Computed values

gas-phase dissociative electron attachment e⁻ + HfH(iPr)3 → Hf(iPr)3 + H⁻
functional: B2GP-PLYP-D3(BJ)//ωB97X-D3(BJ)
remark: not checked against measurements
0 K thermochemical threshold energy: 3.03 eV

Ti-doped polar orthorhombic Hf0.5Zr0.5O2 (Pca2₁) with Ti on 12.5% of cation sites, stress-free, one quasi-random Hf14Zr14Ti4O64 cell, single domain, axis 1 the long one and 3 along the polarization as counted from fluorite
functional: HSE06
remark: not checked against measurements; uncertain, as one strain is very soft; functionals disagree widely
piezoelectric charge constant d33: -7.6 pm/V

α-quartz SiO2, substitutional germanium on the silicon site neighboring a silicon vacancy, charge 0, atom: Ge with 4 O at 1.72 to 1.81 Å, part of the defect
functional: HSE06 ΔSCF on r²SCAN geometries
remark: such values missed their lab check
Ge 2p core-level binding energy shift relative to substitutional Ge on the Si site in charge state 0: 0.34 eV

polar orthorhombic (Pca21) HfO2 with Sr on 6.25% of the cation sites and compensating vacancies on 3.12% of the O sites, (001) film at -2% biaxial strain, one quasi-random Hf30Sr2O62 cell, single domain, axis 1 the long one and 3 along the polarization as counted from fluorite
functional: r²SCAN+rVV10
remark: not checked against measurements
stiffness tensor element c11: 420 GPa
stiffness tensor element c22: 351 GPa
stiffness tensor element c33: 389 GPa
stiffness tensor element c23: 134 GPa
stiffness tensor element c13: 137 GPa
stiffness tensor element c12: 178 GPa

adsorbed O2 on W(110)
functional: detailed balance with unit sticking on r²SCAN+rVV10//rev-vdW-DF2
remark: the same calculation in rev-vdW-DF2 missed its lab check on binding energies; some starts fell apart, so it may be short-lived
log10(kd/s⁻¹) for desorption at 200 °C: 1.3
log10(kd/s⁻¹) for desorption at 300 °C: 3.8
log10(kd/s⁻¹) for desorption at 400 °C: 5.5

amorphous Ga2O3, Ga atom (neighbours O at 1.81, 1.84, 1.85 and 1.91 Å; nearest metal Ga at 3.05 Å; 2.23 Å from the defect) at an O vacancy (charge +1; the missing O was bonded to 3 Ga; nearest metals Ga at 1.9 Å, Ga at 2.2 Å, Ga at 2.6 Å, Ga at 2.7 Å and Ga at 2.9 Å)
functional: r2SCAN
remark: a learned potential made the glass; this form is never the stable one in HSE06
s-orbital spin population in the atom's PAW sphere: 0.003 electrons
p-orbital spin population in the atom's PAW sphere: 0.002 electrons
d contribution to the atomic spin moment inside the PAW sphere: 0.001 electrons

HCO* -> CH* + O* on δ-Ni2Si(100) with Ni termination, in the b < a < c setting
functional: harmonic transition-state theory on optB88-vdW//rev-vdW-DF2
remark: the same calculation in rev-vdW-DF2 missed its lab check on barriers
log10(kf/s⁻¹) at 200 °C: 1.7
log10(kf/s⁻¹) at 300 °C: 3.7
log10(kf/s⁻¹) at 400 °C: 5.0
base-10 logarithm of the per-site reverse rate constant in s⁻¹ at 300 °C and unit coverages: 2.4

pristine molybdenum (110) substrate, C atom (in C4F4; bonded to 2 C, and to 3 Mo of the surface) of reacted hexafluorobutadiene (split into C4F4 (on Mo) and 2 × F (on Mo)), coverage 0.89 per nm²
functional: r²SCAN ΔSCF on r²SCAN+rVV10 geometries
remark: not checked against measurements; other products may be lower
core-level C 1s binding-energy shift (relative to C bonded to 2 C and F in gaseous C4F6, after adding the adsorbate-free surface's work function): -5.92 eV
initial-state part of the C 1s shift (relative to C bonded to 2 C and F in gaseous C4F6, after adding the adsorbate-free surface's work function): -2.22 eV
final-state (screening) part of the C 1s shift (relative to C bonded to 2 C and F in gaseous C4F6, after adding the adsorbate-free surface's work function): -3.70 eV